Within MACE-MPA-0 (machine-learned potential), the (100) facet of ZrAuCu (space group I4mm) (5.1 Å thick film) is found to have a surface energy of 1.59 J/m2.

Within DFT (LDA), the (010) facet of Mg2CdZnS4 (space group Cm) (9.9 Å thick film) (remark: doubtful: it includes the strain energy of another functional's geometry) is found to have a surface energy of 0.66 J/m2.

The (11-20) facet of TaTi2O6 (space group P-31m) (9.9 Å thick film) was studied in DFT (r2SCAN), where its surface energy equals 1.08 J/m2.

Within rMS-RPBEl, the (001) facet of VGe (space group P213) (9.6 Å thick film) (remark: doubtful: it includes the strain energy of another functional's geometry) is found to have a surface energy of 1.70 J/m2.

Within DFT (r2SCAN), the (110) surface of NbCo2Cu (space group Fm-3m) (8.2 Å film) is found to have a surface energy of 2.54 J/m2.

The (001) facet of AuIn (space group Cmcm) (12.8 Å thick film) was studied in OFR2 (remark: doubtful: it includes the strain energy of another functional's geometry), where its surface energy equals 0.89 J/m2.

Within DFT (LDA), the (11-20) facet of Ba2Ag2AsSb (space group P-6m2) (9.4 Å thick film) (remark: doubtful: it includes the strain energy of another functional's geometry) is found to have a surface energy of 0.80 J/m2.

Within hybrid DFT (HSE06), the (100) facet of Ta5Pt (space group C2/m) (4.8 Å thick film) (remark: doubtful: it includes the strain energy of another functional's geometry) is found to have a surface energy of 3.55 J/m2.

Within WC, the (100) facet of Cd3SSeTe (space group Imm2) (4.4 Å thick film) (remark: doubtful: it includes the strain energy of another functional's geometry) is found to have a surface energy of 0.27 J/m2.

Within rSCAN, the (111) facet of CaF2-type UN2 (12.1 Å thick film) (remark: doubtful: it includes the strain energy of another functional's geometry) is found to have a surface energy of 1.11 J/m2.

The (10-10) surface of CuAuO2 (space group P63/mmc) (7.7 Å film) was studied in DFT (PBEsol), where its surface energy equals 0.36 J/m2.

Within DFT (r2SCAN), the (11-20) facet of MgLaAg2 (space group P63/mmc) (9.6 Å thick film) is found to have a surface energy of 0.90 J/m2.

The (10-10) facet of Zn3Se2Te (space group P63mc) (3.5 Å thick film) was studied in DFT (r2SCAN), where its surface energy equals 0.27 J/m2.

The (100) facet of LaPtAlSi2 (space group I4mm) (13.0 Å thick film) was studied in PET-OMAD-S (machine-learned potential), where its surface energy equals 1.02 J/m2.

The (010) facet of LiSbS (space group P21/m) (15.2 Å thick film) was studied in DFT (r2SCAN) (remark: doubtful: the cells may differ in a second way, such as a distortion that only some of them made, so their differences needn't come from the stated change), where its surface energy equals 0.46 J/m2.

Within DFT (r2SCAN), the (010) surface of RbHg2InTe4 (space group I222) (13.2 Å film) is found to have a surface energy of 0.11 J/m2.

Within SevenNet-l3i5 (machine-learned potential), the (11-20) facet of NbPtGe (space group P-6m2) (10.8 Å thick film) is found to have a surface energy of 1.05 J/m2.

Within DFT (PBEsol), the (010) surface of In2AlSb3 (space group Imm2) (6.8 Å film) is found to have a surface energy of 0.49 J/m2.

The (11-20) surface of Ti2NAs (space group R3m) (7.8 Å film) was studied in DFT (LDA) (remark: doubtful: it includes the strain energy of another functional's geometry), where its surface energy equals 2.29 J/m2.

The (001) facet of TiV3 (space group Cmcm) (8.4 Å thick film) was studied in PET-OMAD-S (machine-learned potential), where its surface energy equals 2.15 J/m2.

The (100) facet of ordered Sb2Se0.5Te2.5 (space group Imm2) (4.3 Å thick film) was studied in SCAN+rVV10 (remark: doubtful: it includes the strain energy of another functional's geometry), where its surface energy equals 0.29 J/m2.

The (010) facet of BeHg5Te6 (space group Cm) (6.7 Å thick film) was studied in SevenNet-l3i5+D3(BJ) (machine-learned potential), where its surface energy equals 0.28 J/m2.

Within hybrid DFT (HSE06), the (311) surface of NbIr3 (space group Pm-3m) (4.7 Å film) (remark: doubtful: it includes the strain energy of another functional's geometry) is found to have a surface energy of 3.41 J/m2.

The (001) facet of ullmannite-type IrBiTe (16.3 Å thick film) was studied in r²SCAN+SOC (remark: doubtful: it includes the strain energy of another functional's geometry), where its surface energy equals 0.88 J/m2.